We ran r2SCAN on MgVRh₂ (P4/mmm, #123) and found that its field gradient Vzz (Mg) is -0.01 ×10²¹ V/m², its field gradient Vzz (V) is -1.70 ×10²¹ V/m², its field gradient's asymmetry (V) is 0.91, its quadrupole coupling size (V) is 2.14 MHz, its highest NQR line (V) is 0.419 MHz and its field gradient Vzz (Rh) is -2.03 ×10²¹ V/m².